DFT results

evGW@r2SCAN gives LiCa₄TaNb₂O₁₂ in I4/mmm a theoretical bandgap energy of 4.79 eV.